{"compound": "Na2LiAsSe4", "space_group": "I-4", "method": "AM05", "hole conductivity effective mass (directional harmonic mean) [m₀]": 0.996}
{"compound": "Ag2SnGeBr6", "space_group": "R3, No. 146", "method": "PBEsol+D3(BJ)", "remark": "doubtful", "hole conductivity effective mass (directional harmonic mean) [m₀]": 3.087}
{"compound": "Rb5AgC2O6F2", "space_group": "Pm", "method": "HSE06", "remark": "doubtful", "hole conductivity effective mass (directional harmonic mean) [m₀]": 8.100}
{"compound": "Cs2TeCl4Br2", "space_group": "I4/mmm, No. 139", "method": "HLE16", "hole conductivity effective mass (directional harmonic mean) [m₀]": 2.209}
{"compound": "BeCu2GeS4", "space_group": "I-42m", "method": "PBEsol+D3", "hole conductivity effective mass (directional harmonic mean) [m₀]": 0.296}
{"compound": "CsIn2NbTe4", "space_group": "I-42m", "method": "r²SCAN", "hole conductivity effective mass (directional harmonic mean) [m₀]": 0.451, "highest Γ-point phonon frequency of the simulation cell [cm-1]": 266.4}
{"compound": "LiLuSi2O6", "space_group": "R-3, No. 148", "method": "LDA", "hole conductivity effective mass (directional harmonic mean) [m₀]": 1.636}
{"compound": "GeSi4C5", "space_group": "Imm2, No. 44", "method": "PBEsol", "remark": "doubtful", "hole conductivity effective mass (directional harmonic mean) [m₀]": 0.537}